Calculated properties

- monoclinic V₂RuIrRh₈ (#12): DFT (r2SCAN) B_0 284 GPa
- monoclinic La₃Sc₃As₂S (#8): DFT (r2SCAN) (remark: doubtful: the cells may differ in a second way, such as a distortion that only some of them made, so their differences needn't come from the stated change) B_0 60 GPa
- L12 Mg3In (Pm-3m): DFT-PBEsol B_0 43 GPa
- tetragonal Ba₆CaMg (#139): MACE-MPA-0 (machine-learned potential) B_0 11 GPa
- monoclinic InGa₅Te₄S₂ (#8): rVV10 B_0 24 GPa
- tetragonal YSc₄N₅ (#87): DFT-PBEsol B_0 200 GPa
- trigonal Nb₃PtS₈ (#164): r²SCAN+D3(BJ) B_0 40 GPa
- rock-salt HgTe (Fm-3m): PET-OMat-S (machine-learned potential) B_0 51 GPa [measured: HgTe (zincblende, F-43m): bulk modulus 42.3 GPa]
- orthorhombic Cu₂CdGeSe₂Te₂ (#42): hybrid DFT (HSE06) B_0 53 GPa
- tetragonal LaScRhSi₂ (#119): MACE-MPA-0 (machine-learned potential) B_0 107 GPa
- orthorhombic MoNiP (#62): DFT-PBEsol B_0 262 GPa
- tetragonal Zr₄CoAg (#124): MACE-MPA-0 (machine-learned potential) B_0 102 GPa